Simulation summary

1. Mg₃Pt₃Al (space group Cmmm): DFT-r2SCAN average Mg Bader charge 1.58 e, average Pt Bader charge -2.19 e, average Al Bader charge 1.84 e
2. Y2RhAu3Ga4 (space group P-4m2): DFT-r2SCAN average Y Bader charge 1.81 e, average Rh Bader charge -0.70 e, average Au Bader charge -1.34 e, average Ga Bader charge 0.27 e
3. Ni₄ZnN (space group C2/c): DFT-r2SCAN average Ni Bader charge 0.22 e, average Zn Bader charge 0.28 e, average N Bader charge -1.16 e
4. Mg2Ni6BC (space group Fm-3m): DFT-r2SCAN average Mg Bader charge 1.60 e, average Ni Bader charge -0.27 e, average B Bader charge -0.50 e, average C Bader charge -1.10 e
5. Y₁₂Co₆Cu (space group Im-3): DFT-r2SCAN average Y Bader charge 1.20 e, average Co Bader charge -1.82 e, average Cu Bader charge -2.02 e
6. C₁₁H₁₀AgN₃O₃ (space group P2/c): r2SCAN+rVV10 average Ag Bader charge 0.62 e, average C Bader charge 0.17 e, average O Bader charge -0.58 e, average N Bader charge -0.58 e, average H Bader charge 0.09 e
7. CaPd₃PtB (space group P6/mmm): DFT-r2SCAN average Ca Bader charge 1.46 e, average Pd Bader charge -0.32 e, average Pt Bader charge -0.66 e, average B Bader charge 0.17 e
8. RuGa (space group C2/m): DFT-r2SCAN average Ru Bader charge -0.47 e, average Ga Bader charge 0.47 e
9. Ti₂TaNb₃ (space group P-1): DFT-r2SCAN average Ti Bader charge 0.85 e, average Ta Bader charge -0.68 e, average Nb Bader charge -0.34 e
10. Tm₃Ni₇B₂ (space group P6₃/mmc): DFT-r2SCAN average Tm Bader charge 1.46 e, average Ni Bader charge -0.53 e, average B Bader charge -0.35 e
11. Zr2NiN (space group Cmcm): DFT-r2SCAN average Zr Bader charge 1.66 e, average Ni Bader charge -1.35 e, average N Bader charge -1.97 e
12. Rh₄PdAl₅ (space group P4/mmm): DFT-r2SCAN average Rh Bader charge -2.13 e, average Pd Bader charge -1.66 e, average Al Bader charge 2.04 e